1. orthorhombic As6 B5 In1 (#38), 3 GPa: rev-vdW-DF2 calculated energy band gap 0.00 eV
2. InGaPAs (Cm): PBE average volume per atom 25.4 Å³ per atom
3. Sn3Si5 (Cm): LAK DOS within ~0.4 eV of EF 0.071 states/eV per atom
4. rhombohedral Nb3 W1 (#166): PET-OMAD-S (machine-learned potential) stiffness matrix element C44 41.78 GPa, Poisson's ratio (Voigt–Reuss–Hill average) 0.403, vL (polycrystal) 4.481 km s⁻¹, polycrystalline transverse sound velocity 1.809 km s⁻¹, Debye characteristic temperature from elastic data 237.2 K
5. trigonal Mn1 P2 V1 (#164): PET-OMat-S (machine-learned potential) formation energy -0.67 eV atom⁻¹
6. tetragonal Al1 Ga1 Na1 (#129): PBEsol mass density 3.095 g/cm3, mean NN distance 2.818 Å, length of lattice vector a 4.053 Å
7. rhombohedral Cd2 O6 Sn1 Ti1 (#146), +1.6% equibiaxial strain in (0001), other strain components zero: r2SCAN calculated energy band gap 2.60 eV
8. trigonal Al1 B5 In2 N8 (#156), biaxially strained by +2% in the (0001) plane: LDA DOS within ~0.4 eV of EF 0.045 states/eV per atom
9. HYO2 (Pnma): PBEsol effective mass of electrons 0.48 m0
10. tetragonal Ge1 O4 Sn1 (#113), +3% shear deformation between [001] and [110]: HSE06@PBE calculated lowest direct bandgap 2.781 eV
11. monoclinic Mo1 O5 Re1 (#9), 8 GPa: PBE (remark: doubtful: the average over energy may be far from the value at the Fermi level itself, and can even change the other way) DOS within ~0.4 eV of EF 0.379 states/eV per atom
12. trigonal Ge1 O4 Zn3 (#156): PBE formation energy -1.23 eV atom⁻¹
13. PdPt2Ni9 (Cmmm): PBEsol DOS within ~0.4 eV of EF 1.500 states/eV per atom, spin polarisation in the vicinity of the Fermi level -63.22 %, largest atomic spin magnetic moment 0.792 Bohr magnetons
14. orthorhombic Al5 As2 P2 Sb1 (#44): PET-MAD-S 1.6 (machine-learned potential) (remark: without LO-TO splitting) ω_max(Γ) 437 cm⁻¹
15. Au5HCl4 (I4/mmm): PBE+D3(BJ) mass density 7.869 g/cm3, mean NN distance 2.195 Å, length of lattice vector a 10.93 Å, unit cell dimension c 3.985 Å, ⟨d⟩ from the Cl site to its 2 NNs 2.439 Å
16. WC-type vanadium nitride (#187), +3% strain along [1-100], no Poisson relaxation: rSCAN DOS within ~0.2 eV of EF 0.116 states/eV per atom
17. Co2CuAl2 (I4/mmm): revPBE net magnetization 0.49 Bohr magnetons per atom
18. Sn4SSe2Te (Pmmm): rev-vdW-DF2 calculated energy band gap 0.00 eV
19. VTiC2 (P-6m2): r2SCAN average volume per atom 9.5 Å³ per atom
20. trigonal C8 Si7 Ta1 (#156): PET-OMAD-S (machine-learned potential) bulk modulus 210 GPa
21. orthorhombic Ir1 Ni3 Ru4 (#42), biaxially strained by -2% in the (010) plane: PBEsol distance from Ir to its farthest first-shell neighbor 2.601 Å, out-of-plane strain ε⊥ for the (010) orientation 1.659 %
22. monoclinic Ge1 Mg2 O6 Si1 (#8), +2.25% shear deformation between [010] and [100]: LDA calculated lowest direct bandgap 3.248 eV
23. rhombohedral B1 Ga1 P2 (#160): PBEsol calculated lowest direct bandgap 1.220 eV
24. trigonal Mo1 S3 Se5 W3 (#156), -3% strain along [11-20], no Poisson relaxation: PBE+D3(BJ) calculated energy band gap 0.37 eV